{"compound": "rhombohedral Al4Ga3InP8", "space_group": "R3m", "system": "neutral P-site vacancy (site 8 of 8), periodic cell with 48 atoms", "method": "r²SCAN", "mean outward shift of the defect site's first shell of neighbours [Å]": -0.276, "largest shift of a host atom [Å]": 0.433}
{"compound": "Ta2NbGa2", "space_group": "P4/mbm", "system": "(100) surface, 13.7 Å film", "method": "r²SCAN", "mean distance to the nearest neighbour [Å]": 2.585, "distance between the film's outermost nuclei [Å]": 12.49, "shortest distance between two atoms [Å]": 2.469}